## Ti3S5 (space group C2/c, no. 15)
GFN1-xTB (tight binding) results
density of states within about 0.4 eV of the Fermi energy: 2.339 states/eV per atom

## VGe2 (vanadium digermanide) (space group Fddd, no. 70)
r2SCAN+rVV10 results
density of states within about 0.4 eV of the Fermi energy: 0.501 states/eV per atom

## MnFePtNi9 (space group P4mm)
WC results
density of states within about 0.4 eV of the Fermi energy: 1.148 states/eV per atom
spin polarization ratio near the Fermi energy: -32.89 %
maximum local spin moment: 3.268 μ_B

## Rh2AlInO8 (space group P-1, no. 2)
LDA results
density of states within about 0.4 eV of the Fermi energy: 0.574 states/eV per atom

## Ca2LaYIn4Si4 (space group C2/m)
SOGGA11 results
density of states within about 0.4 eV of the Fermi energy: 0.371 states/eV per atom

## Ba3V2O6 (space group I4/mmm, no. 139)
LDA results
density of states within about 0.4 eV of the Fermi energy: 0.496 states/eV per atom
spin polarization ratio near the Fermi energy: 64.66 %
maximum local spin moment: 1.393 μ_B

## TiBi2 (space group Pnma), on the lattice of HfBi2
BEEF-vdW results
density of states within about 0.4 eV of the Fermi energy: 0.777 states/eV per atom

## Au9In3Bi2Sb (space group R3, no. 146)
LDA results
density of states within about 0.4 eV of the Fermi energy: 0.337 states/eV per atom

## YW4Cu3O12 (space group Im-3, no. 204), on the lattice of YCr4Cu3O12
PBEsol results
density of states within about 0.4 eV of the Fermi energy: 0.393 states/eV per atom
VRH shear modulus G: 44.39 GPa
E_Hill: 128.7 GPa
C11: 649.4 GPa
C12: 309.2 GPa
C44: 9.40 GPa

## GeGa4Se7 (space group P-3m1)
AM05 results
density of states within about 0.4 eV of the Fermi energy: 0.234 states/eV per atom

## Hf3Ru2Ni (space group I4/mmm), I4/mmm order with 67% unlike pairs
HSEsol results
density of states within about 0.4 eV of the Fermi energy: 0.465 states/eV per atom

## Ba2ScBiO6 (space group P4/mmm, no. 123), P4/mmm order with 33% unlike pairs
PBEsol results
density of states within about 0.4 eV of the Fermi energy: 0.200 states/eV per atom
ΔE relative to the Fm-3m configuration: 57.89 meV atom⁻¹

## SrCaPt6Al4 (space group P6/mmm, no. 191), on the lattice of SrCaPt6Ga4
HSE06 results
remark: doubtful
density of states within about 0.4 eV of the Fermi energy: 0.208 states/eV per atom

## Ca4ZnCu5Sn2 (space group Amm2, no. 38)
HISS results
density of states within about 0.4 eV of the Fermi energy: 0.334 states/eV per atom

## Ag3BiSe4 (space group Fmm2, no. 42)
PBEsol results
density of states within about 0.4 eV of the Fermi energy: 0.581 states/eV per atom

## Hf2Te (space group C2/m, no. 12), +3% biaxial strain in the (001) plane
HSE06 results
density of states within about 0.4 eV of the Fermi energy: 0.471 states/eV per atom
strain energy: 21.68 meV atom⁻¹
direction-averaged in-plane stress σip (positive for tension): 4.506 GPa

## NiSe2 (nickel diselenide) (space group Pa-3, no. 205)
rVV10 results
density of states within about 0.4 eV of the Fermi energy: 0.686 states/eV per atom

## URuB4 (space group Cmmm, no. 65), +3% uniaxial strain along [001]
r2SCAN+rVV10 results
density of states within about 0.4 eV of the Fermi energy: 0.857 states/eV per atom
strain energy: 10.11 meV atom⁻¹
tension-positive uniaxial stress: 10.58 GPa

## TaPbC2 (space group P3m1, no. 156)
rev-vdW-DF2 results
density of states within about 0.4 eV of the Fermi energy: 0.353 states/eV per atom

## NbMoSe4 (space group Pmma, no. 51)
rVV10 results
density of states within about 0.4 eV of the Fermi energy: 0.617 states/eV per atom
VRH shear modulus G: 24.66 GPa
E_Hill: 63.09 GPa
largest normal-mode wavenumber at the simulation cell's Brillouin-zone center: 302.0 cm^-1
ΔE relative to the Pmmn configuration: 0.768 meV atom⁻¹
isotropic Poisson ratio (VRH): 0.279

## FeIr3 (space group Pm-3m, no. 221)
PBEsol+SOC results
density of states within about 0.4 eV of the Fermi energy: 1.094 states/eV per atom
maximum local spin moment: 2.226 μ_B
magnitude of the largest atomic orbital magnetic moment: 0.102 μ_B

## ordered Zr0.75Ti0.25Sb (space group P-6m2, no. 187), P-6m2 order with 50% unlike pairs
PBEsol results
density of states within about 0.4 eV of the Fermi energy: 0.537 states/eV per atom
largest normal-mode wavenumber at the simulation cell's Brillouin-zone center: 251.3 cm^-1
ΔE relative to the P3m1 configuration: 0.049 meV atom⁻¹

## Nb5B6 (space group Cmmm, no. 65), +1.5% uniaxial strain along [010], other dimensions held
mBEEF results
density of states within about 0.4 eV of the Fermi energy: 0.290 states/eV per atom

## CrZr2NbN4 (space group I-4m2, no. 119), spins alternating (110) planes
r2SCAN results
density of states within about 0.4 eV of the Fermi energy: 0.398 states/eV per atom
maximum local spin moment: 2.943 μ_B